GaAs (gallium arsenide) in F-43m, Ga_As at the Ga core of the 90° Shockley partial dislocation, Burgers vector 1/6⟨112⟩, line along ⟨110⟩, glide plane (111), core structure: glide set, with the double-period reconstruction, one defect per 16.0 Å of line by r²SCAN → distance from Ga to its nearest atom (at the core, charge 0) 2.42 Å, Löwdin charge of Ga (at the core, charge 0) -0.21 e, distance of its best site from the core's centre (charge 0) 0.4 Å, excess Voronoi volume of its best site in the clean core (charge 0) 2.2 %
single Ga impurity atom in fluorosilicate glass (FSG) (SiOF) with 7% F, charge +2, mean over cells' lowest sites by r²SCAN (remark: this method missed its lab check; the glass is a bond-switching model) → distance from Ga to its nearest atom 2.03 Å
excess Ga atom in non-crystalline Al₂O₃, charge +2, mean over cells' lowest sites by r²SCAN (remark: this method missed its lab check; a learned potential made the glass) → distance from Ga to its nearest atom 1.90 Å
Si (silicon) in Fd-3m, substitutional Ga on the Si site at the 30° Shockley partial dislocation, Burgers vector 1/6⟨112⟩, line along ⟨110⟩, glide plane (111), core structure: glide set, with its core atoms paired along the line, one defect per 15.4 Å of line by r²SCAN → distance from Ga to its nearest atom (in the bulk, charge -1) 2.38 Å, Löwdin charge of Ga (in the bulk, charge -1) -0.26 e
an extra Ga atom in borosilicate glass with four B to 15 Si, charge +3, mean over cells' lowest sites by r²SCAN (remark: this method missed its lab check; the glass is a bond-switching model) → distance from Ga to its nearest atom 1.90 Å
Rh (rhodium metal) in Fm-3m, substitutional Ga on the Rh site at the 1/2⟨110⟩ 60° dislocation, Burgers vector 1/2⟨110⟩, line along ⟨110⟩, glide plane (111), one defect per 8.0 Å of line by PBEsol → distance from Ga to its nearest atom (at the core) 2.51 Å, Löwdin charge of Ga (at the core) -0.70 e, distance of its best site from the core's centre 3.0 Å, excess Voronoi volume of its best site in the clean core -2.5 %
Co (cobalt) in P6₃/mmc, substitutional Ga solute on the Co site at the core of a basal-slip ⟨a⟩ edge dislocation, Burgers vector 1/3⟨11-20⟩, line along ⟨1-100⟩, glide plane (0001), one defect per 8.7 Å of line by RPBE → distance from Ga to its nearest atom (at the core) 2.47 Å, Löwdin charge of Ga (at the core) -1.17 e, Hirshfeld moment of Ga (at the core) 0.10 μB, distance of its best site from the core's centre 3.1 Å, excess Voronoi volume of its best site in the clean core 6.3 %
interstitial Ga atom in OSG (SiCOH) with two methyl groups per three Si atoms, charge +2, mean over cells' lowest sites by r²SCAN (remark: this method missed its lab check; the glass is a bond-switching model) → distance from Ga to its nearest atom 2.02 Å
extra Ga atom in organosilicate glass (SiCOH), CH₂ bridge fraction 25%, charge +1, mean over cells' lowest sites by r²SCAN (remark: this method missed its lab check; the glass is a bond-switching model) → distance from Ga to its nearest atom 2.27 Å
excess Ga atom in non-crystalline Si₃N₄, charge +3, mean over cells' lowest sites by r²SCAN (remark: this method missed its lab check; a learned potential made the glass; the guest binds to a flaw of the glass in some cells) → distance from Ga to its nearest atom 1.88 Å
an extra Ga atom in amorphous SiO2 of ordinary density, built by bond switching, charge +3, mean over cells' lowest sites by r²SCAN (remark: this method missed its lab check; the glass is a bond-switching model) → distance from Ga to its nearest atom 1.88 Å
interstitial Ga in organosilicate glass (SiCOH), CH3/Si = 1/3, charge 0, mean over cells' lowest sites by r²SCAN (remark: this method missed its lab check; the glass is a bond-switching model) → distance from Ga to its nearest atom 2.83 Å
one additional Ga atom in an sp²-bonded amorphous BN network, charge +3, mean over cells' lowest sites by r²SCAN (remark: this method missed its lab check; the glass is a bond-switching model; charge or spin leaves the guest in some cells; an electronic state is unsure) → distance from Ga to its nearest atom 1.93 Å
W (tungsten) in Im-3m, substitutional Ga on the W site at the 1/2⟨111⟩ screw dislocation, Burgers vector 1/2⟨111⟩, line along ⟨111⟩, one defect per 8.2 Å of line by PBEsol → distance from Ga to its nearest atom (at the core) 2.65 Å, Löwdin charge of Ga (at the core) -0.81 e, distance of its best site from the core's centre 1.5 Å, excess Voronoi volume of its best site in the clean core 3.4 %
interstitial Ga in a-SiOₓ with stoichiometry parameter x = 1.5, charge +1, mean over cells' lowest sites by r²SCAN (remark: this method missed its lab check; the glass is a bond-switching model) → distance from Ga to its nearest atom 2.40 Å